Relaxed structures from a DFT study of W on Mo's site beside an adatom of H in free-standing monolayer 2H-MoTe2

They can include metastable forms and reference structures, such as a clean host or a free molecule. Learned potentials proposed many of the starting structures, and made any amorphous part.

A slab (HMo35Te72W, charge +2, net moment 1 μB), relaxed in r2SCAN+rVV10:
109
Lattice="21.2375 0 0 -10.6187 18.3922 0 0 0 20" pbc="T T F"
Te 3.546 2.043 7.523
Te 7.085 2.042 7.498
Te 10.618 2.044 7.505
Te 14.16 2.042 7.527
Te 0.013 2.067 7.479
Te 17.681 2.059 7.487
Te -1.769 5.097 7.528
Te 1.778 5.113 7.497
Te 5.315 5.11 7.499
Te 8.853 5.107 7.506
Te 12.386 5.106 7.503
Te 15.92 5.114 7.504
Te -3.54 8.17 7.502
Te 0.001 8.173 7.504
Te 3.543 8.173 7.508
Te 7.081 8.168 7.504
Te 10.619 8.168 7.501
Te 14.161 8.171 7.508
Te -5.308 11.236 7.501
Te -1.766 11.238 7.509
Te 1.773 11.237 7.506
Te 5.308 11.231 7.502
Te 8.852 11.235 7.528
Te 12.391 11.224 7.502
Te -7.085 14.305 7.527
Te -3.537 14.301 7.502
Te 0.003 14.305 7.506
Te 3.553 14.309 7.53
Te 7.073 14.281 7.491
Te 10.628 14.278 7.484
Te -8.82 17.365 7.476
Te -5.298 17.372 7.497
Te -1.765 17.368 7.507
Te 1.764 17.37 7.505
Te 5.289 17.374 7.493
Te 8.857 17.371 7.62
Mo 7.081 0.001 9.301
Mo 10.621 0.003 9.305
W 0.141 0.078 9.308
Mo 17.582 0.07 9.32
Mo 19.463 3.02 9.308
Mo 1.755 3.079 9.305
Mo 5.329 3.073 9.302
Mo 8.846 3.062 9.303
Mo 12.381 3.068 9.307
Mo 15.946 3.081 9.312
Mo 0.021 6.132 9.303
Mo 3.542 6.124 9.302
Mo 7.081 6.125 9.303
Mo 10.623 6.132 9.304
Mo 14.151 6.128 9.305
Mo 17.684 6.131 9.305
Mo -5.303 9.198 9.303
Mo -1.773 9.189 9.303
Mo 1.77 9.192 9.304
Mo 5.316 9.195 9.305
Mo 8.851 9.178 9.306
Mo 12.386 9.186 9.304
Mo 3.547 12.246 9.308
Mo 14.154 12.24 9.303
Mo -3.542 12.258 9.302
Mo 0.007 12.264 9.304
Mo 7.058 12.26 9.312
Mo 10.646 12.267 9.31
Mo 8.855 15.183 9.319
Mo -5.294 15.34 9.302
Mo -1.772 15.322 9.303
Mo 1.764 15.334 9.308
Mo 5.35 15.348 9.312
Mo 12.351 15.341 9.306
Mo -7.074 18.365 9.305
Mo 3.532 18.371 9.314
Te 8.86 17.372 10.839
Te 3.551 2.046 11.083
Te 7.084 2.041 11.105
Te 10.614 2.045 11.105
Te 14.154 2.047 11.095
Te 0.019 2.08 11.134
Te 17.681 2.079 11.138
Te -1.767 5.103 11.083
Te 1.78 5.117 11.109
Te 5.314 5.11 11.104
Te 8.852 5.106 11.1
Te 12.385 5.109 11.107
Te 15.919 5.123 11.11
Te -3.539 8.173 11.105
Te 0 8.173 11.103
Te 3.542 8.171 11.099
Te 7.08 8.165 11.104
Te 10.62 8.167 11.108
Te 14.162 8.173 11.1
Te -5.306 11.237 11.104
Te -1.767 11.237 11.098
Te 1.77 11.235 11.104
Te 5.303 11.224 11.114
Te 8.853 11.227 11.091
Te 12.398 11.219 11.11
Te -7.08 14.304 11.079
Te -3.538 14.3 11.103
Te -0.001 14.304 11.105
Te 3.547 14.305 11.089
Te 7.061 14.269 11.136
Te 10.645 14.268 11.137
Te -8.805 17.362 11.134
Te -5.293 17.371 11.107
Te -1.768 17.368 11.099
Te 1.755 17.368 11.113
Te 5.272 17.368 11.137
H 8.91 17.4 12.524

A slab (HMo35Te72W, charge +2, net moment 1 μB), relaxed in r2SCAN+rVV10:
109
Lattice="21.2375 0 0 -10.6187 18.3922 0 0 0 20" pbc="T T F"
Te 3.543 2.042 8.189
Te 7.083 2.043 8.173
Te 10.622 2.041 8.173
Te 14.161 2.041 8.192
Te 1.771 5.105 8.197
Te 5.314 5.109 8.182
Te 8.852 5.106 8.172
Te 12.392 5.11 8.185
Te 15.933 5.104 8.2
Te -3.541 8.169 8.193
Te 0.008 8.169 8.19
Te 3.546 8.166 8.177
Te 7.084 8.172 8.172
Te 10.623 8.171 8.173
Te 14.158 8.166 8.181
Te -5.307 11.235 8.174
Te -1.768 11.231 8.178
Te 1.775 11.237 8.173
Te 5.318 11.234 8.173
Te 8.852 11.232 8.174
Te 12.389 11.234 8.174
Te -7.08 14.297 8.176
Te -3.539 14.301 8.174
Te 0.006 14.301 8.173
Te 3.546 14.299 8.175
Te 7.086 14.3 8.18
Te 10.62 14.298 8.183
Te -8.847 17.364 8.188
Te -5.309 17.37 8.184
Te -1.767 17.366 8.174
Te 1.776 17.37 8.182
Te 5.317 17.365 8.19
Te 8.849 17.365 8.205
Te -0.004 2.044 8.259
Te 17.704 2.046 8.255
Te -1.769 5.095 8.251
Mo 7.087 0.003 9.973
Mo 10.617 0 9.973
Mo 1.804 3.076 10.01
Mo 5.32 3.061 9.978
Mo 8.854 3.061 9.972
Mo 12.382 3.063 9.98
Mo 15.903 3.073 10.014
Mo 0.019 6.141 10.009
Mo 3.544 6.128 9.985
Mo 7.09 6.133 9.973
Mo 10.614 6.131 9.975
Mo 14.163 6.127 9.989
Mo 17.683 6.141 10.012
Mo -1.764 9.194 9.984
Mo 1.784 9.199 9.976
Mo 5.314 9.191 9.973
Mo 8.854 9.188 9.973
Mo 12.389 9.194 9.976
Mo 15.919 9.2 9.98
Mo -3.537 12.259 9.973
Mo 0.002 12.258 9.972
Mo 3.547 12.253 9.971
Mo 7.086 12.257 9.974
Mo 10.619 12.251 9.976
Mo 14.16 12.253 9.973
Mo -8.843 15.318 9.981
Mo -5.31 15.319 9.974
Mo -1.765 15.32 9.971
Mo 1.776 15.322 9.973
Mo 5.312 15.315 9.98
Mo 8.852 15.311 9.989
Mo -7.076 18.388 9.986
Mo 3.545 18.384 9.986
Mo 7.073 18.369 10.013
W 10.631 18.357 10.013
Mo 19.465 3.064 10.098
Te 0.125 1.973 11.814
Te 3.583 2.034 11.794
Te 7.092 2.041 11.775
Te 10.612 2.038 11.776
Te 14.119 2.032 11.793
Te 17.571 1.968 11.824
H 19.45 3.062 11.828
Te 1.798 5.122 11.807
Te 5.327 5.11 11.773
Te 8.851 5.105 11.773
Te 12.377 5.11 11.776
Te 15.908 5.121 11.811
Te -1.766 5.249 11.822
Te -3.552 8.21 11.789
Te 0.022 8.208 11.789
Te 3.553 8.178 11.777
Te 7.084 8.173 11.772
Te 10.62 8.172 11.774
Te 14.151 8.178 11.779
Te -5.308 11.244 11.775
Te -1.767 11.246 11.775
Te 1.777 11.244 11.771
Te 5.316 11.233 11.771
Te 8.851 11.229 11.773
Te 12.39 11.234 11.774
Te -7.072 14.291 11.774
Te -3.536 14.302 11.771
Te 0.004 14.301 11.771
Te 3.538 14.291 11.772
Te 7.079 14.288 11.78
Te 10.627 14.285 11.779
Te -8.817 17.334 11.798
Te 5.288 17.333 11.795
Te 8.85 17.336 11.806
Te -5.295 17.363 11.772
Te -1.767 17.363 11.771
Te 1.762 17.362 11.773

A slab (HMo35Te72W, charge +1), relaxed in r2SCAN+rVV10:
109
Lattice="21.2375 0 0 -10.6187 18.3922 0 0 0 20" pbc="T T F"
Te 3.541 2.047 8.191
Te 7.08 2.045 8.169
Te 10.62 2.045 8.169
Te 14.161 2.047 8.192
Te 1.769 5.105 8.202
Te 5.309 5.111 8.178
Te 8.85 5.111 8.167
Te 12.391 5.112 8.179
Te 15.93 5.107 8.206
Te -3.542 8.169 8.193
Te 0.003 8.169 8.191
Te 3.543 8.169 8.178
Te 7.082 8.174 8.166
Te 10.619 8.174 8.168
Te 14.157 8.17 8.18
Te -5.312 11.237 8.172
Te -1.77 11.233 8.177
Te 1.773 11.237 8.169
Te 5.314 11.237 8.168
Te 8.85 11.237 8.167
Te 12.387 11.236 8.17
Te -7.083 14.302 8.172
Te -3.541 14.303 8.169
Te 0.002 14.303 8.168
Te 3.545 14.303 8.17
Te 7.086 14.304 8.18
Te 10.616 14.301 8.181
Te -8.85 17.367 8.193
Te -5.314 17.372 8.178
Te -1.77 17.37 8.168
Te 1.776 17.372 8.177
Te 5.315 17.369 8.192
Te 8.847 17.371 8.207
Te -0.008 2.047 8.263
Te 17.704 2.048 8.26
Te -1.77 5.099 8.259
Mo 3.543 0.001 9.984
Mo 7.081 0.002 9.966
Mo 10.618 0.001 9.965
Mo 14.158 -0.002 9.983
Mo 1.799 3.074 10.013
Mo 5.321 3.068 9.974
Mo 8.85 3.067 9.964
Mo 12.38 3.067 9.975
Mo 15.904 3.072 10.015
Mo 0.02 6.146 10.013
Mo 3.544 6.13 9.984
Mo 7.083 6.134 9.965
Mo 10.616 6.133 9.966
Mo 14.155 6.132 9.986
Mo 17.68 6.146 10.015
Mo -1.769 9.195 9.983
Mo 1.778 9.201 9.974
Mo 5.316 9.195 9.965
Mo 8.849 9.195 9.963
Mo 12.386 9.195 9.968
Mo 15.922 9.2 9.977
Mo -3.542 12.26 9.967
Mo 0.004 12.26 9.965
Mo 3.544 12.259 9.963
Mo 7.083 12.256 9.967
Mo 10.618 12.253 9.968
Mo 14.155 12.259 9.967
Mo -5.311 15.323 9.967
Mo -1.769 15.325 9.962
Mo 1.773 15.323 9.965
Mo 5.31 15.317 9.975
Mo 8.851 15.319 9.988
Mo 12.391 15.314 9.978
Mo 7.072 18.369 10.015
W 10.626 18.363 10.015
Mo 19.464 3.067 10.103
Te 0.123 1.975 11.82
Te 3.586 2.038 11.79
Te 7.092 2.042 11.765
Te 10.608 2.041 11.764
Te 14.114 2.036 11.789
Te 17.57 1.97 11.824
H 19.449 3.067 11.834
Te 1.799 5.124 11.806
Te 5.327 5.113 11.769
Te 8.849 5.11 11.761
Te 12.372 5.112 11.771
Te 15.9 5.124 11.807
Te -1.768 5.253 11.822
Te -3.555 8.214 11.79
Te 0.018 8.213 11.788
Te 3.553 8.184 11.768
Te 7.084 8.175 11.762
Te 10.614 8.175 11.762
Te 14.147 8.184 11.772
Te -5.314 11.248 11.766
Te 1.776 11.248 11.764
Te 5.313 11.237 11.761
Te 8.849 11.232 11.764
Te 12.387 11.236 11.765
Te -1.768 11.251 11.766
Te -7.073 14.294 11.768
Te -3.537 14.305 11.761
Te 0 14.304 11.759
Te 3.535 14.294 11.764
Te 7.078 14.287 11.772
Te 10.623 14.285 11.773
Te -8.818 17.334 11.791
Te 5.282 17.335 11.789
Te 8.848 17.337 11.808
Te -5.297 17.364 11.766
Te -1.769 17.367 11.76
Te 1.759 17.362 11.765

A slab (HMo35Te72W, charge +1), relaxed in r2SCAN+rVV10:
109
Lattice="21.2375 0 0 -10.6187 18.3922 0 0 0 20" pbc="T T F"
Te 3.538 2.043 8.207
Te 7.077 2.047 8.178
Te 10.618 2.046 8.167
Te 14.159 2.048 8.176
Te 17.698 2.044 8.204
Te -1.773 5.104 8.192
Te 1.772 5.104 8.193
Te 5.312 5.105 8.18
Te 8.849 5.109 8.167
Te 12.387 5.109 8.166
Te 15.925 5.106 8.178
Te -3.543 8.171 8.17
Te 0 8.167 8.177
Te 3.542 8.171 8.17
Te 7.081 8.172 8.167
Te 10.618 8.172 8.167
Te 14.155 8.172 8.166
Te -5.313 11.238 8.17
Te -1.772 11.238 8.167
Te 1.772 11.238 8.167
Te 5.313 11.238 8.17
Te 8.853 11.238 8.177
Te 12.384 11.238 8.177
Te -7.086 14.305 8.192
Te -3.546 14.308 8.176
Te 0 14.307 8.167
Te 3.546 14.308 8.175
Te 7.086 14.305 8.191
Te 10.619 14.305 8.205
Te -5.313 17.376 8.194
Te -1.771 17.374 8.169
Te 1.771 17.374 8.169
Te 5.313 17.376 8.191
Te 0 2.037 8.259
Te -8.855 17.374 8.257
Te 8.856 17.374 8.256
Mo 3.562 0.01 10.016
Mo 7.088 0.004 9.975
Mo 10.618 0.002 9.963
Mo 14.151 0.005 9.973
Mo 17.675 0.01 10.013
Mo 1.79 3.082 10.016
Mo 5.315 3.067 9.987
Mo 8.851 3.068 9.966
Mo 12.385 3.068 9.965
Mo 15.921 3.068 9.985
Mo 19.446 3.082 10.015
Mo 0 6.13 9.984
Mo 3.546 6.135 9.976
Mo 7.084 6.132 9.967
Mo 10.618 6.129 9.962
Mo 14.153 6.132 9.965
Mo 17.69 6.135 9.975
Mo -1.773 9.196 9.965
Mo 1.773 9.195 9.965
Mo 5.313 9.194 9.964
Mo 8.849 9.191 9.966
Mo 12.388 9.191 9.965
Mo 15.924 9.193 9.963
Mo -3.541 12.259 9.965
Mo 0 12.261 9.961
Mo 3.541 12.26 9.964
Mo 7.08 12.253 9.974
Mo 10.618 12.252 9.985
Mo 14.157 12.253 9.974
Mo -5.309 15.325 9.983
Mo -1.77 15.33 9.965
Mo 1.77 15.329 9.964
Mo 5.309 15.326 9.981
Mo 8.845 15.302 10.014
Mo 12.393 15.301 10.015
W 0.001 -0.001 10.094
Te 7.096 2.048 11.772
Te 10.619 2.045 11.761
Te 14.141 2.049 11.77
Te 3.569 2.061 11.809
Te 17.667 2.061 11.806
Te -0.001 2.19 11.821
Te -1.788 5.149 11.789
Te 1.786 5.149 11.79
Te 5.322 5.12 11.772
Te 8.853 5.111 11.762
Te 12.384 5.111 11.761
Te 15.914 5.12 11.77
Te -3.545 8.184 11.764
Te 0 8.187 11.765
Te 3.545 8.184 11.765
Te 7.081 8.173 11.762
Te 10.618 8.168 11.761
Te 14.156 8.172 11.762
Te -5.304 11.23 11.763
Te -1.768 11.241 11.759
Te 1.769 11.241 11.758
Te 5.304 11.231 11.763
Te 8.845 11.222 11.771
Te 12.392 11.221 11.771
Te -7.053 14.269 11.789
Te -3.528 14.298 11.765
Te 0.001 14.303 11.757
Te 3.53 14.299 11.764
Te 7.054 14.271 11.787
Te 10.618 14.269 11.805
Te -8.719 17.294 11.823
Te 8.723 17.298 11.82
Te -5.266 17.364 11.788
Te -1.758 17.369 11.764
Te 1.76 17.37 11.763
Te 5.267 17.365 11.786
H -10.603 18.39 11.834

A slab (HMo35Te72W, charge +1), relaxed in r2SCAN+rVV10:
109
Lattice="21.2375 0 0 -10.6187 18.3922 0 0 0 20" pbc="T T F"
Te 3.567 2.048 7.491
Te 7.09 2.046 7.505
Te 10.618 2.044 7.515
Te 14.147 2.047 7.499
Te 17.672 2.049 7.486
Te -1.785 5.126 7.488
Te 1.784 5.125 7.489
Te 5.312 5.11 7.533
Te 8.851 5.111 7.503
Te 12.385 5.112 7.502
Te 15.925 5.111 7.531
Te -3.548 8.182 7.502
Te 0 8.164 7.533
Te 3.547 8.181 7.501
Te 7.084 8.175 7.501
Te 10.619 8.174 7.514
Te 14.154 8.176 7.503
Te -5.311 11.24 7.517
Te -1.771 11.239 7.504
Te 1.77 11.239 7.502
Te 5.312 11.239 7.512
Te 8.852 11.236 7.501
Te 12.389 11.236 7.503
Te -7.076 14.296 7.505
Te -3.541 14.305 7.507
Te -0.001 14.305 7.516
Te 3.541 14.305 7.5
Te 7.079 14.295 7.498
Te 10.621 14.302 7.531
Te -8.831 17.346 7.485
Te 8.835 17.346 7.481
Te -5.316 17.376 7.538
Te -1.77 17.371 7.506
Te 1.769 17.371 7.502
Te 5.317 17.377 7.53
Te 0 2.038 7.623
Mo 3.504 0.027 9.312
Mo 7.095 0.015 9.309
Mo 14.144 0.015 9.302
Mo 17.735 0.027 9.305
Mo 5.32 3.04 9.314
Mo 15.917 3.039 9.308
Mo 1.895 3.135 9.319
Mo 8.845 3.074 9.306
Mo 12.393 3.074 9.303
Mo 19.342 3.135 9.317
Mo 0 6.083 9.309
Mo 7.096 6.141 9.306
Mo 10.619 6.124 9.304
Mo 14.141 6.141 9.305
Mo -3.521 6.151 9.309
Mo 3.52 6.151 9.311
Mo -1.789 9.201 9.305
Mo 1.79 9.201 9.304
Mo 5.315 9.188 9.302
Mo 8.843 9.2 9.303
Mo 12.395 9.2 9.304
Mo 15.923 9.188 9.305
Mo 0.001 12.25 9.303
Mo 10.62 12.243 9.305
Mo -3.532 12.265 9.306
Mo 3.534 12.265 9.3
Mo 7.091 12.262 9.301
Mo 14.148 12.262 9.307
Mo -8.821 15.334 9.312
Mo -5.315 15.308 9.309
Mo -1.779 15.332 9.305
Mo 1.78 15.332 9.301
Mo 5.316 15.308 9.301
Mo 8.823 15.333 9.307
W 10.619 18.236 9.31
Mo 0 18.384 9.304
Te 0 2.04 10.832
Te 3.582 2.042 11.138
Te 7.098 2.045 11.114
Te 10.62 2.044 11.093
Te 14.14 2.044 11.109
Te 17.654 2.041 11.133
Te -1.789 5.145 11.134
Te 1.787 5.145 11.135
Te 5.318 5.116 11.087
Te 8.854 5.112 11.107
Te 12.384 5.111 11.105
Te 15.919 5.114 11.084
Te -3.549 8.189 11.111
Te 0.001 8.171 11.078
Te 3.55 8.19 11.11
Te 7.084 8.178 11.105
Te 10.619 8.175 11.093
Te 14.153 8.177 11.106
Te -5.31 11.239 11.094
Te -1.769 11.241 11.105
Te 1.772 11.242 11.102
Te 5.312 11.24 11.089
Te 8.849 11.235 11.105
Te 12.388 11.234 11.107
Te -7.073 14.29 11.113
Te -3.537 14.304 11.107
Te 0.002 14.304 11.089
Te 3.54 14.304 11.1
Te 7.073 14.291 11.107
Te 10.618 14.296 11.085
Te -8.825 17.338 11.137
Te 8.824 17.337 11.133
Te -5.311 17.373 11.083
Te -1.766 17.369 11.106
Te 1.77 17.369 11.102
Te 5.312 17.373 11.075
H 0.003 1.993 12.519

A slab (HMo35Te72W, net moment 1 μB), relaxed in r2SCAN+rVV10:
109
Lattice="21.2375 0 0 -10.6187 18.3922 0 0 0 20" pbc="T T F"
Te 3.562 2.04 8.157
Te 7.086 2.039 8.152
Te 10.61 2.038 8.154
Te 14.135 2.037 8.182
Te 17.651 2.022 8.241
Te 1.789 5.119 8.176
Te 5.321 5.107 8.167
Te 8.856 5.11 8.156
Te 12.393 5.109 8.172
Te 15.932 5.094 8.208
Te -3.537 8.151 8.191
Te 0.004 8.184 8.164
Te 3.546 8.179 8.167
Te 7.086 8.177 8.152
Te 10.624 8.176 8.162
Te 14.163 8.164 8.18
Te -5.314 11.231 8.167
Te -1.776 11.23 8.17
Te 1.769 11.243 8.151
Te 5.315 11.242 8.156
Te 8.854 11.242 8.16
Te 12.388 11.239 8.163
Te -7.089 14.307 8.166
Te -3.549 14.299 8.157
Te -0.009 14.3 8.154
Te 3.532 14.298 8.153
Te 7.083 14.308 8.17
Te 10.614 14.314 8.181
Te -8.864 17.388 8.191
Te -5.32 17.371 8.173
Te -1.777 17.364 8.154
Te 1.76 17.364 8.16
Te 5.294 17.355 8.184
Te 8.84 17.385 8.205
Te -0.023 2.095 8.309
Te -1.751 5.073 8.294
Mo 8.849 3.061 9.949
Mo 5.323 9.201 9.95
Mo 3.536 12.26 9.948
Mo -1.779 15.321 9.949
Mo 3.543 0.015 9.974
Mo 7.084 0 9.952
Mo 1.894 3.106 9.997
Mo 5.332 3.051 9.958
Mo 12.358 3.059 9.963
Mo 15.866 3.05 10.011
Mo 3.56 6.138 9.964
Mo 7.092 6.138 9.95
Mo 10.619 6.132 9.956
Mo 14.154 6.123 9.982
Mo 17.672 6.14 10.017
Mo 0.081 6.194 9.996
Mo -5.308 9.197 9.971
Mo -1.762 9.192 9.973
Mo 1.769 9.216 9.956
Mo 8.85 9.197 9.953
Mo 12.389 9.198 9.961
Mo -3.546 12.262 9.957
Mo 0.002 12.262 9.951
Mo 7.083 12.261 9.955
Mo 10.62 12.258 9.961
Mo 14.154 12.261 9.959
Mo -8.846 15.328 9.972
Mo -5.313 15.319 9.958
Mo 1.761 15.319 9.95
Mo 5.293 15.302 9.962
Mo 8.84 15.329 9.981
Mo -0.012 18.386 9.951
Mo 3.513 18.377 9.971
Mo 7.04 18.353 10.009
W 10.615 18.366 10.015
Mo 19.337 3.013 10.129
Te 5.335 5.11 11.746
Te 8.85 5.108 11.746
Te 3.555 8.191 11.744
Te 7.085 8.177 11.748
Te 5.31 11.24 11.744
Te -1.77 11.25 11.75
Te 1.773 11.252 11.75
Te -0.01 14.301 11.745
Te -5.3 17.365 11.749
Te -1.776 17.361 11.747
Te 17.48 1.918 11.849
Te 0.112 2.041 11.772
Te 3.607 2.037 11.795
Te 7.096 2.038 11.753
Te 10.594 2.032 11.753
Te 14.076 2.021 11.781
H 19.259 2.998 11.834
Te 1.825 5.142 11.795
Te 12.369 5.106 11.761
Te 15.9 5.108 11.801
Te -1.724 5.233 11.789
Te -3.544 8.202 11.782
Te 0.025 8.227 11.785
Te 10.616 8.176 11.75
Te 14.152 8.18 11.763
Te -5.313 11.246 11.757
Te 8.849 11.235 11.751
Te 12.388 11.239 11.756
Te -7.077 14.3 11.758
Te -3.542 14.303 11.751
Te 3.52 14.287 11.751
Te 7.07 14.289 11.76
Te 10.62 14.296 11.759
Te 5.253 17.311 11.776
Te 8.836 17.349 11.801
Te -8.826 17.356 11.784
Te 1.74 17.351 11.753

A slab (HMo35Te72W, net moment 1 μB), relaxed in r2SCAN+rVV10:
109
Lattice="21.2375 0 0 -10.6187 18.3922 0 0 0 20" pbc="T T F"
Te -0.017 2.041 8.205
Te 3.529 2.041 8.18
Te 7.079 2.041 8.164
Te 10.629 2.041 8.18
Te 14.172 2.044 8.207
Te 17.693 2.089 8.243
Te -1.764 5.125 8.184
Te 1.769 5.1 8.171
Te 5.309 5.101 8.161
Te 8.85 5.101 8.162
Te 12.391 5.103 8.173
Te 15.922 5.13 8.181
Te -3.538 8.183 8.163
Te 0.002 8.181 8.155
Te 3.54 8.166 8.157
Te 7.08 8.165 8.153
Te 10.621 8.166 8.157
Te 14.159 8.182 8.154
Te -5.306 11.246 8.155
Te -1.769 11.246 8.155
Te 1.767 11.237 8.154
Te 5.308 11.231 8.169
Te 8.856 11.23 8.168
Te 12.396 11.233 8.153
Te -7.084 14.311 8.174
Te -3.539 14.313 8.159
Te 0.006 14.312 8.172
Te 3.533 14.294 8.167
Te 7.08 14.283 8.179
Te 10.634 14.284 8.158
Te -8.87 17.371 8.191
Te -5.315 17.375 8.167
Te -1.765 17.375 8.168
Te 1.792 17.376 8.193
Te 5.351 17.37 8.297
Te 8.793 17.361 8.31
Mo 1.77 9.196 9.949
W 0.023 0.012 10.015
Mo 7.078 0 9.96
Mo 14.138 0.014 10.018
Mo -1.755 3.116 10.01
Mo 1.764 3.068 9.981
Mo 5.312 3.063 9.961
Mo 8.847 3.062 9.962
Mo 12.393 3.069 9.982
Mo 15.908 3.124 10.011
Mo 3.541 6.125 9.956
Mo 7.079 6.126 9.953
Mo 10.617 6.127 9.957
Mo -3.54 6.156 9.972
Mo 0.012 6.154 9.963
Mo 14.15 6.157 9.964
Mo -5.31 9.206 9.953
Mo -1.766 9.205 9.952
Mo 5.311 9.18 9.951
Mo 8.85 9.18 9.951
Mo 12.393 9.195 9.95
Mo 7.084 12.239 9.966
Mo 10.643 12.246 9.96
Mo -7.076 12.255 9.954
Mo -3.538 12.268 9.952
Mo 0 12.257 9.953
Mo 3.522 12.251 9.959
Mo 5.294 15.224 9.999
Mo 8.879 15.198 9.998
Mo -5.304 15.331 9.959
Mo -1.773 15.33 9.959
Mo 1.777 15.319 9.975
Mo 12.379 15.314 9.975
Mo -7.078 18.386 9.972
Mo -0.001 18.388 9.973
Mo 17.68 0.132 10.132
Te 3.54 8.171 11.745
Te 7.08 8.166 11.748
Te 10.62 8.171 11.746
Te -5.304 11.246 11.749
Te -1.771 11.246 11.748
Te 5.303 11.217 11.746
Te 8.861 11.215 11.748
H 17.66 0.212 11.836
Te 3.548 2.044 11.761
Te 7.079 2.042 11.756
Te 10.61 2.044 11.763
Te 0.012 2.06 11.802
Te 14.144 2.065 11.801
Te 17.695 2.29 11.847
Te 1.779 5.121 11.76
Te 5.312 5.108 11.751
Te 8.846 5.108 11.751
Te 12.381 5.124 11.76
Te -1.747 5.182 11.778
Te 15.906 5.187 11.781
Te -3.538 8.205 11.754
Te 0.007 8.196 11.753
Te 14.156 8.198 11.754
Te 1.761 11.228 11.752
Te 12.403 11.225 11.754
Te 7.08 14.24 11.797
Te 10.66 14.247 11.797
Te -7.069 14.297 11.751
Te -3.539 14.305 11.753
Te -0.009 14.297 11.752
Te 3.506 14.255 11.789
Te 5.225 17.268 11.792
Te 8.913 17.269 11.775
Te -8.824 17.355 11.784
Te -5.303 17.368 11.759
Te -1.777 17.368 11.759
Te 1.744 17.359 11.784

A slab (HMo35Te72W, net moment 1 μB), relaxed in r2SCAN+rVV10:
109
Lattice="21.2375 0 0 -10.6187 18.3922 0 0 0 20" pbc="T T F"
Te -0.012 2.049 7.631
Te 3.54 2.043 7.592
Te 7.077 2.04 7.585
Te 10.608 2.036 7.576
Te 14.137 2.029 7.558
Te 17.696 2.045 7.638
Te -1.765 5.089 7.624
Te 1.769 5.11 7.6
Te 5.306 5.109 7.592
Te 8.845 5.108 7.579
Te 12.39 5.109 7.577
Te 15.93 5.135 7.559
Te -3.531 8.169 7.602
Te 0.001 8.165 7.61
Te 3.539 8.175 7.597
Te 7.077 8.176 7.586
Te 10.618 8.179 7.579
Te 14.16 8.187 7.576
Te -5.304 11.241 7.592
Te -1.765 11.236 7.6
Te 1.772 11.239 7.602
Te 5.309 11.241 7.597
Te 8.847 11.243 7.59
Te 12.391 11.244 7.584
Te -7.08 14.308 7.593
Te -3.537 14.304 7.595
Te 0.005 14.303 7.6
Te 3.548 14.309 7.608
Te 7.078 14.306 7.599
Te 10.62 14.306 7.593
Te -8.851 17.372 7.599
Te -5.312 17.371 7.594
Te -1.768 17.366 7.591
Te 1.778 17.367 7.601
Te 5.328 17.377 7.623
Te 8.838 17.378 7.629
Mo 15.876 3.096 9.323
Mo 3.54 0.002 9.392
Mo 7.081 0 9.384
Mo 10.618 0.002 9.383
Mo 14.168 -0.001 9.398
Mo 17.698 0.008 9.444
Mo 1.79 3.074 9.396
Mo 5.314 3.062 9.384
Mo 8.848 3.065 9.375
Mo 12.378 3.056 9.365
Mo 19.46 3.062 9.446
Mo -3.533 6.123 9.399
Mo 0.004 6.121 9.409
Mo 3.54 6.132 9.392
Mo 7.082 6.131 9.379
Mo 10.617 6.132 9.368
Mo 14.161 6.145 9.365
Mo -1.768 9.196 9.398
Mo 1.774 9.195 9.397
Mo 5.312 9.195 9.388
Mo 8.85 9.195 9.378
Mo 12.389 9.198 9.375
Mo 15.926 9.196 9.383
Mo -7.079 12.261 9.383
Mo -3.537 12.261 9.39
Mo 0.001 12.261 9.396
Mo 3.543 12.26 9.396
Mo 7.08 12.261 9.391
Mo 10.623 12.259 9.383
Mo -8.848 15.326 9.391
Mo -5.308 15.326 9.387
Mo -1.768 15.326 9.39
Mo 1.771 15.326 9.397
Mo 5.319 15.328 9.407
Mo 8.85 15.308 9.395
W -10.608 18.384 9.411
Te 0.035 2.044 11.199
Te 3.556 2.044 11.188
Te 7.086 2.045 11.177
Te 10.618 2.048 11.172
Te 14.155 2.059 11.166
Te -1.773 5.124 11.214
Te 1.784 5.11 11.198
Te 5.318 5.108 11.177
Te 8.855 5.109 11.169
Te 12.39 5.108 11.154
Te 15.914 5.104 11.166
Te -3.546 8.175 11.186
Te 0.004 8.176 11.193
Te 3.547 8.174 11.187
Te 7.086 8.171 11.176
Te 10.621 8.17 11.168
Te 14.154 8.173 11.172
Te -5.311 11.238 11.179
Te -1.771 11.241 11.19
Te 1.772 11.239 11.19
Te 5.314 11.235 11.186
Te 8.854 11.233 11.177
Te 12.391 11.234 11.176
Te -7.077 14.301 11.181
Te -3.539 14.305 11.184
Te -0.001 14.306 11.19
Te 3.54 14.302 11.193
Te 7.085 14.293 11.197
Te 10.627 14.292 11.186
Te 8.864 17.341 11.199
Te -8.834 17.362 11.197
Te -5.305 17.371 11.181
Te -1.768 17.373 11.18
Te 1.767 17.376 11.185
Te 5.295 17.366 11.212
Te 17.759 2.008 11.322
H 18.947 1.33 12.442
